crystal, space group, system, method, r2SCAN0 band gap with 13% exact exchange [eV]
barium titanium phosphide Ba4TiP4, No. 218, share: 13, r²SCAN0 with 13% exact exchange, 1.94